[r²SCAN+rVV10] CsGaS3 [P2_1/c]: mean net atomic charge of Cs from Bader analysis = 0.84 e, mean net atomic charge of Ga from Bader analysis = 1.28 e, mean net atomic charge of S from Bader analysis = -0.71 e
[DFT (r2SCAN)] CaNi2In2 [C2/m]: mean net atomic charge of Ca from Bader analysis = 1.39 e, mean net atomic charge of Ni from Bader analysis = -0.66 e, mean net atomic charge of In from Bader analysis = -0.03 e
[DFT (r2SCAN)] Sr5In2As [I4/mcm]: mean net atomic charge of Sr from Bader analysis = 1.22 e, mean net atomic charge of In from Bader analysis = -1.81 e, mean net atomic charge of As from Bader analysis = -2.20 e
[r²SCAN+rVV10] Cs2PuO5 [P4/mmm]: mean net atomic charge of Cs from Bader analysis = 0.90 e, mean net atomic charge of Pu from Bader analysis = 2.81 e, mean net atomic charge of O from Bader analysis = -0.92 e
[r²SCAN+U] NaCuScCl6 [C2]: mean net atomic charge of Na from Bader analysis = 0.90 e, mean net atomic charge of Cu from Bader analysis = 1.05 e, mean net atomic charge of Sc from Bader analysis = 2.02 e, mean net atomic charge of Cl from Bader analysis = -0.66 e
[r²SCAN+rVV10] K2LaYTe4 [P2/m]: mean net atomic charge of K from Bader analysis = 0.79 e, mean net atomic charge of La from Bader analysis = 1.75 e, mean net atomic charge of Y from Bader analysis = 1.89 e, mean net atomic charge of Te from Bader analysis = -1.31 e
[DFT (r2SCAN)] Y2Ta2C3 [C2/m]: mean net atomic charge of Y from Bader analysis = 1.73 e, mean net atomic charge of Ta from Bader analysis = 1.31 e, mean net atomic charge of C from Bader analysis = -2.03 e
[DFT (r2SCAN)] CePt2Zn [P6_3/mmc]: mean net atomic charge of Ce from Bader analysis = 1.64 e, mean net atomic charge of Pt from Bader analysis = -1.03 e, mean net atomic charge of Zn from Bader analysis = 0.42 e
[DFT (r2SCAN)] Y2AuIn3 [Pmm2]: mean net atomic charge of Y from Bader analysis = 1.57 e, mean net atomic charge of Au from Bader analysis = -1.34 e, mean net atomic charge of In from Bader analysis = -0.60 e
[DFT (r2SCAN)] Zr2CuZn2 [C2/m]: mean net atomic charge of Zr from Bader analysis = 1.30 e, mean net atomic charge of Cu from Bader analysis = -0.80 e, mean net atomic charge of Zn from Bader analysis = -0.90 e
[DFT (r2SCAN)] Ti3Ru [Immm]: mean net atomic charge of Ti from Bader analysis = 0.76 e, mean net atomic charge of Ru from Bader analysis = -2.28 e
[r²SCAN+rVV10] Ba4TiP4 [P42/nmc]: mean net atomic charge of Ba from Bader analysis = 1.34 e, mean net atomic charge of Ti from Bader analysis = 1.49 e, mean net atomic charge of P from Bader analysis = -1.71 e
[r²SCAN+U+rVV10] C12H22Cl2CoN2O12 [P-1]: mean net atomic charge of N from Bader analysis = -1.32 e, mean net atomic charge of H from Bader analysis = 0.49 e, mean net atomic charge of Co from Bader analysis = 1.49 e, mean net atomic charge of C from Bader analysis = 0.50 e, mean net atomic charge of O from Bader analysis = -1.27 e, mean net atomic charge of Cl from Bader analysis = -0.21 e
[DFT (r2SCAN)] Ba2PrPaO6 [P2_1/c]: mean net atomic charge of Ba from Bader analysis = 1.57 e, mean net atomic charge of Pr from Bader analysis = 2.19 e, mean net atomic charge of Pa from Bader analysis = 2.89 e, mean net atomic charge of O from Bader analysis = -1.37 e
[DFT (r2SCAN)] Ag4AsSe5 [I4]: mean net atomic charge of Ag from Bader analysis = 0.42 e, mean net atomic charge of As from Bader analysis = 0.58 e, mean net atomic charge of Se from Bader analysis = -0.45 e
[r²SCAN+rVV10] C30H24CoN4O8 [P-1]: mean net atomic charge of N from Bader analysis = -1.34 e, mean net atomic charge of H from Bader analysis = 0.21 e, mean net atomic charge of Co from Bader analysis = 1.43 e, mean net atomic charge of C from Bader analysis = 0.30 e, mean net atomic charge of O from Bader analysis = -1.26 e